First-principles data

When NiV2O6 (space group P-1) is calculated with r2SCAN+DMFT at 600 K, paramagnetic, the largest instantaneous local moment along one axis by DMFT is 1.87 μB, the paramagnet's largest lasting local moment along one axis by DMFT is 1.81 μB and the gap of the paramagnet by DMFT is 2.6 eV. We ran r2SCAN+DMFT at 600 K, paramagnetic on copper metavanadate (space group P-1) and found that its largest instantaneous local moment along one axis by DMFT is 0.92 μB and its paramagnet's largest lasting local moment along one axis by DMFT is 0.79 μB. We ran PBEsol+DMFT at 600 K, paramagnetic on Cs2V3O8 (space group P4bm) and found that its largest instantaneous local moment along one axis by DMFT is 1.62 μB, its paramagnet's largest lasting local moment along one axis by DMFT is 0.96 μB and its gap of the paramagnet by DMFT is 1.06 eV. We ran PBEsol+DMFT at 600 K, paramagnetic on Co2As2O5 (space group P-1) and found that its largest instantaneous local moment along one axis by DMFT is 2.91 μB, its paramagnet's largest lasting local moment along one axis by DMFT is 2.89 μB and its gap of the paramagnet by DMFT is 3.4 eV.